| Formula | Symmetry | Case | Theory | Remark | Result |
|---|---|---|---|---|---|
| Hf<sub>2</sub>TaSnS<sub>8</sub> | P3m1 | - | r²SCAN+D3(BJ) | - | N(E) within ~0.4 eV of E<sub>F</sub> 0.194 states/eV per atom |
| ScRh3Si7 | R-3c | Sn substituting for Si (9-fold site), 1 in 28 | DFT-HSE06 | - | N(E) within ~0.4 eV of E<sub>F</sub> 0.136 states/eV per atom |
| C15 NbCr<sub>2</sub> | - | Pb incorporated on the Nb sublattice (PbNb), 1 out of 8 | DFT-HSE06 | - | N(E) within ~0.4 eV of E<sub>F</sub> 0.566 states/eV per atom |
| Ba<sub>8</sub>Bi<sub>5</sub>Te | I-4 | P incorporated on the Bi sublattice (PBi) (site 2 of 2), 1 out of 10 | DFT-r2SCAN | - | N(E) within ~0.4 eV of E<sub>F</sub> 0.687 states/eV per atom |
| Pt<sub>2</sub>CuAl<sub>2</sub> | P4/mbm | - | OFR2 | - | N(E) within ~0.4 eV of E<sub>F</sub> 0.245 states/eV per atom |
| Zr<sub>3</sub>Nb<sub>2</sub>MoN<sub>6</sub> | P3m1 | - | optPBE-vdW | - | N(E) within ~0.4 eV of E<sub>F</sub> 0.410 states/eV per atom |
| Ti<sub>8</sub>C<sub>5</sub> | R-3m | Si incorporated on the C sublattice (SiC) (site 3 of 3), 1 out of 10 | DFT-HSE06 | doubtful: the average over energy may be far from the value at the Fermi level itself, and can even change the other way | N(E) within ~0.4 eV of E<sub>F</sub> 0.347 states/eV per atom |
| VRu<sub>2</sub>Ni | P4/mmm | - | DFT-PBEsol | - | N(E) within ~0.4 eV of E<sub>F</sub> 0.822 states/eV per atom |
| La<sub>2</sub>RhPtP<sub>2</sub> | P3m1 | neutral Rh on the P site (RhP) (next to 3 Rh), supercell of 54 atoms | DFT-PBEsol | - | N(E) within ~0.4 eV of E<sub>F</sub> 0.500 states/eV per atom |
| B11 TiCu | - | - | WC | - | N(E) within ~0.4 eV of E<sub>F</sub> 0.616 states/eV per atom |
| MgLa<sub>9</sub>Sn<sub>2</sub> | P4/mmm | neutral Sn vacancy (VSn), supercell of 24 atoms | DFT-r2SCAN | doubtful: the average over energy may be far from the value at the Fermi level itself, and can even change the other way | N(E) within ~0.4 eV of E<sub>F</sub> 1.351 states/eV per atom |
| WV<sub>2</sub>O<sub>5</sub>N | Pc | long dopant–dopant distance | DFT-PBEsol | - | N(E) within ~0.4 eV of E<sub>F</sub> 0.452 states/eV per atom; spin polarisation near the Fermi level 64.22 %; total spin moment per cell 6 Bohr magnetons; maximum site-projected spin moment 1.127 Bohr magnetons; energy change ΔE on forming the pair from isolated defects -0.009 eV |
| Ni<sub>2</sub>PtAuBi<sub>6</sub> | Pm | - | DFT-HSE06 | - | N(E) within ~0.4 eV of E<sub>F</sub> 0.354 states/eV per atom; energy relative to the composition-weighted average of NiAuBi<sub>3</sub> and NiPtBi<sub>3</sub> in their P21/m forms -2.932 meV/atom |
| BaLa2Se3 | P-3m1 | S substituting for Se (next to 3 Ba and 3 La), 1 in 12 | DFT-PBEsol | - | N(E) within ~0.4 eV of E<sub>F</sub> 0.465 states/eV per atom |
| TaMoN | P4/nmm | - | DFT (LDA) | - | N(E) within ~0.4 eV of E<sub>F</sub> 0.282 states/eV per atom |
| Hf<sub>3</sub>ZrCN<sub>3</sub> | Pm-3m | neutral O in an interstitial position (O<sub>i</sub>), supercell of 32 atoms | SG4 | - | N(E) within ~0.4 eV of E<sub>F</sub> 0.234 states/eV per atom |
| Mn<sub>2</sub>Ni<sub>3</sub>Ge | R-3m | Sb incorporated on the Ge sublattice (SbGe), 1 out of 4 | DFT-r2SCAN | - | N(E) within ~0.4 eV of E<sub>F</sub> 0.511 states/eV per atom; spin polarisation near the Fermi level -19.56 %; total spin moment per cell 36.54 Bohr magnetons; maximum site-projected spin moment 4.058 Bohr magnetons |
| Y<sub>2</sub>Fe<sub>3</sub>Al | P6<sub>3</sub>/mmc | - | r²SCAN+rVV10 | - | N(E) within ~0.4 eV of E<sub>F</sub> 1.036 states/eV per atom; spin polarisation near the Fermi level -44.92 %; maximum site-projected spin moment 2.549 Bohr magnetons |
| Nb<sub>12</sub>Al<sub>3</sub>Sn | Pmmm | - | optPBE-vdW | - | N(E) within ~0.4 eV of E<sub>F</sub> 1.195 states/eV per atom |
| ScHfN | P3m1 | neutral Sc vacancy (VSc), supercell of 27 atoms | DFT-HSE06 | - | N(E) within ~0.4 eV of E<sub>F</sub> 0.505 states/eV per atom |
| Zr3TiTe8 | C2/m | neutral Te vacancy (site 4 of 4), 24-atom cell | r²SCAN+D3(BJ) | - | N(E) within ~0.4 eV of E<sub>F</sub> 0.464 states/eV per atom |
| Ca<sub>3</sub>Mg<sub>7</sub>In<sub>4</sub> | P-1 | - | DFT (LDA) | - | N(E) within ~0.4 eV of E<sub>F</sub> 0.490 states/eV per atom |
| ordered Hf<sub>0.25</sub>Zr<sub>0.75</sub>N | P-6m2 | Pb incorporated on the Hf sublattice (PbHf), 1 out of 4 | DFT-r2SCAN | - | N(E) within ~0.4 eV of E<sub>F</sub> 0.263 states/eV per atom |
| Mn<sub>3</sub>As | P2<sub>1</sub>/m | Pb incorporated on the As sublattice (PbAs), 1 out of 8 | DFT-PBEsol | doubtful: it relaxed to a cell whose proportions differ from the given one's by over 8% | N(E) within ~0.4 eV of E<sub>F</sub> 0.786 states/eV per atom; spin polarisation near the Fermi level -0.34 %; total spin moment per cell 0.969 Bohr magnetons; maximum site-projected spin moment 3.076 Bohr magnetons |
| Sr2RhNi3Sb4 | P-4m2 | neutral Ni vacancy (4-fold site), 30-atom cell | DFT-r2SCAN | - | N(E) within ~0.4 eV of E<sub>F</sub> 0.578 states/eV per atom |
| ordered LaPdSi<sub>0.5</sub>Ge<sub>1.5</sub> | Amm2 | - | r²SCAN+SOC | - | N(E) within ~0.4 eV of E<sub>F</sub> 0.399 states/eV per atom |
| TiNb<sub>2</sub>Si<sub>2</sub> | P4/mbm | Al incorporated on the Si sublattice (AlSi), 1 out of 12 | optB88-vdW | - | N(E) within ~0.4 eV of E<sub>F</sub> 0.374 states/eV per atom |
| Hf<sub>3</sub>Zr<sub>2</sub>TiN<sub>6</sub> | P-3m1 | B incorporated on the N sublattice (BN) (site 3 of 3), 1 out of 24 | DFT-HSE06 | - | N(E) within ~0.4 eV of E<sub>F</sub> 0.272 states/eV per atom |
| Y<sub>2</sub>BiO<sub>2</sub> | I4/mmm | N incorporated on the O sublattice (NO), 1 out of 10 | DFT (LDA) | doubtful | N(E) within ~0.4 eV of E<sub>F</sub> 0.147 states/eV per atom |
| Sb<sub>8</sub>Te<sub>3</sub> | R-3m | Nb incorporated on the Sb sublattice (NbSb) (site 2 of 4), with 4.17% niobium | r²SCAN+D3(BJ) | - | N(E) within ~0.4 eV of E<sub>F</sub> 0.296 states/eV per atom |
| BaPtIrGe<sub>2</sub> | I-4m2 | neutral Ir vacancy (VIr), supercell of 25 atoms | DFT-HSE06 | - | N(E) within ~0.4 eV of E<sub>F</sub> 0.328 states/eV per atom |
| Ga<sub>4</sub>NPAs<sub>2</sub> | Amm2 | Te incorporated on the As sublattice (TeAs), 1 out of 8 | DFT-PBEsol | - | N(E) within ~0.4 eV of E<sub>F</sub> 0.088 states/eV per atom |